Simulation summary

We ran r2SCAN+U on Zn2Mn9O13 (space group P-1) and found that its energy above hull is 35 meV/atom and its density is 4.98 g/cm³. When CaMg4Ga2 (space group P42/mnm) is calculated with r²SCAN, the electrons per atom (filled shells, Ga 4s) is 1.7, the band centre from the Fermi level (filled shells, Ga 4s) is -6.24 eV, the electrons per atom (filled shells, Ga 4p) is 3.8 and the band centre from the Fermi level (filled shells, Ga 4p) is -1.92 eV. We ran r²SCAN on V4Mn3Co (space group Pmmm) and found that its energy of formation is -0.2 eV/atom. We ran r2SCAN+U on Na2Li2NiF6 (space group P-31m) and found that its energy above hull is 44 meV/atom and its density is 3.30 g/cm³. We ran r²SCAN on V4Cr3Pt (space group P4/mmm) and found that its unscreened plasma energy of free electrons is 3.26 eV, its least unscreened plasma energy over polarisations is 3.19 eV, its lowest plasmon is 14.17 eV, its sunlight absorbed by an opaque piece is 41 %, its daylight through a 10 nm film is 14 % and its width of hyperbolic range is 0.00 eV. We ran r²SCAN on Y2Ni4GeSi3 (space group P-4m2) and found that its elastic constant (C11) is 249 GPa, its elastic constant (C12) is 65.2 GPa, its elastic constant (C13) is 116 GPa, its elastic constant (C33) is 222 GPa, its elastic constant (C44) is 87.3 GPa and its elastic constant (C66) is 52.1 GPa. We ran r²SCAN on Mn3Sn2Ge (space group P6/mmm) and found that its site moments (Mn) is 2.76 μB, its site moments (Sn) is -0.12 μB and its site moments (Ge) is -0.27 μB. When cesium magnesium fluoride (space group Pm-3m) is calculated with HSE06, the theoretical band gap is 9.1 eV. When NaCuHfSe2S (space group Cmcm) is calculated with r²SCAN, the energy above hull is 13 meV/atom, the cohesive energy is 4.50 eV/atom, the density is 6.04 g/cm³ and the formation energy with spin-orbit coupling is -1.273 eV/atom. When germanium(IV) nitride (space group I-43d) is calculated with HSE06, the theoretical least direct gap is 3.46 eV and the theoretical band gap with spin-orbit coupling is 3.42 eV. When LaAu3Zn9 (space group C2/m) is calculated with r²SCAN, the nearest neighbours (Zn–Zn) is 2.54 Å, the nearest neighbours (Au–Zn) is 2.64 Å and the nearest neighbours (La–Zn) is 3.25 Å. We ran r²SCAN on BaPtSn3 (space group I4mm) (remark: metallic, and in good metals electrons carry most of the heat) and found that its electronic thermal conductivity by Wiedemann Franz at 300 K is 34 W/(m K), its bulk over shear modulus is 2.18, its longitudinal sound speed is 3.62 km/s, its transverse sound speed is 1.93 km/s, its mean sound speed is 2.16 km/s, its Debye temperature is 214 K and its minimum lattice thermal conductivity is 0.46 W/(m K). We ran r²SCAN on Na3VO3S (space group R3c) and found that its field gradient Vzz (S) is 4.50 ×10²¹ V/m², its field gradient's asymmetry (S) is 0.00, its quadrupole coupling size (S) is 7.55 MHz and its highest NQR line (S) is 3.78 MHz. We ran r²SCAN on La4CoInSb (space group Cmcm) (remark: metallic, and in good metals electrons carry most of the heat) and found that its bulk over shear modulus is 2.01, its longitudinal sound speed is 3.67 km/s, its transverse sound speed is 2.01 km/s, its mean sound speed is 2.24 km/s, its Debye temperature is 211 K and its minimum lattice thermal conductivity is 0.43 W/(m K). When SrCaMgSbP (space group Cmc21) is calculated with r2SCAN+rVV10, the shear modulus is 26.7 GPa, the Young's modulus is 66.8 GPa, the Poisson ratio is 0.25, the density is 3.55 g/cm³, the hydrostatic bulk modulus is 44.1 GPa and the universal anisotropy index is 0.35. We ran r²SCAN on FeGeSi30 (space group P1) and found that its bulk modulus is 96 GPa. When SrMg8Rh4 (space group I4/mmm) is calculated with r²SCAN, the plasma frequency is 4.36 eV, the rms Fermi velocity is 5.55 ×10⁵ m/s, the resistivity times mean free path is 15.6 ×10⁻¹⁶ Ω m², the lowest plasma frequency is 3.42 eV, the highest plasma frequency is 4.76 eV and the resistivity times mean free path along best axis is 13.3 ×10⁻¹⁶ Ω m². We ran r2SCAN+rVV10 shifted to the HSE06 gap on C13H14N4O4 (space group P-1) and found that its refractive index at long wavelengths is 1.78, its electronic permittivity is 3.16, its refractive index at 589 nm is 1.83, its birefringence at long wavelengths is 0.411, its birefringence at 589 nm is 0.464 and its onset of direct absorption at 1 per μm is 3.02 eV. We ran r²SCAN on NdRuGe (space group P4/nmm) and found that its volume is 21 Å³/atom. We ran r2SCAN+rVV10 on C12H9GdN2O8 (space group Cc) and found that its mean Bader basin volume (N) is 12.3 Å³, its mean Bader basin volume (H) is 3.9 Å³, its mean Bader basin volume (Gd) is 14.2 Å³, its mean Bader basin volume (C) is 8.7 Å³ and its mean Bader basin volume (O) is 17.0 Å³. When Pd9SnGe2 (space group P4/mmm) is calculated with r²SCAN, the shear modulus is 55.7 GPa, the Young's modulus is 151 GPa, the Poisson ratio is 0.36, the density is 11.1 g/cm³, the hydrostatic bulk modulus is 174 GPa and the universal anisotropy index is 0.54. When FeRh2B (space group Pnma) is calculated with r²SCAN, the electrons per atom (filled shells, Fe 3d) is 6.4, the band centre from the Fermi level (filled shells, Fe 3d) is -3.83 eV, the electrons per atom (filled shells, Rh 4d) is 8.3, the band centre from the Fermi level (filled shells, Rh 4d) is -3.32 eV, the electrons per atom (filled shells, B 2p) is 2.5 and the band centre from the Fermi level (filled shells, B 2p) is -4.81 eV. We ran r²SCAN on Ta4NbS8 (space group P63/mmc) and found that its energy of formation is -1.3 eV/atom. When RbAu4TlP2 (space group I-4) is calculated with r2SCAN shifted to the HSE06 gap with spin–orbit coupling, the refractive index at long wavelengths is 3.50, the electronic permittivity is 12.3, the refractive index at 589 nm is 3.59, the birefringence at long wavelengths is 0.655, the birefringence at 589 nm is 1.163 and the onset of direct absorption at 1 per μm is 1.39 eV. When Sr2IrBiN (space group P4/mmm) is calculated with r2SCAN+rVV10, the electrons per atom (filled shells, N 2p) is 4.2 and the band centre from the Fermi level (filled shells, N 2p) is -4.85 eV. We ran r²SCAN on Ti4PdCu (space group Cmmm) and found that its shear modulus is 53.5 GPa, its Young's modulus is 143 GPa, its Poisson ratio is 0.33, its density is 6.39 g/cm³, its hydrostatic bulk modulus is 142 GPa and its universal anisotropy index is 1.9. When Sr8Pd3Pt2 (space group Cmmm) is calculated with r²SCAN, the permittivity at 633 nm (ε1) is -7.4 and the permittivity at 633 nm (ε2) is 13. We ran r²SCAN on CsBe2GaF8 (space group R-3m) and found that its mean electron mass is 0.70 m_e. When Ruddlesden-Popper Sr2HfO4 is calculated with r²SCAN, the mean electron mass is 0.54 m_e. When Yb3O4Br (space group Cmcm) is calculated with r²SCAN, the magnetisation is 0.27 T. We ran r²SCAN on Cu2Ag2Zn3 (space group C2/m) and found that its volume is 14 Å³/atom. We ran r2SCAN+rVV10 on Cs3NaMo2S8 (space group P-3m1) and found that its mean Bader basin volume (Cs) is 37.6 Å³, its mean Bader basin volume (Na) is 9.2 Å³, its mean Bader basin volume (Mo) is 14.5 Å³ and its mean Bader basin volume (S) is 35.3 Å³.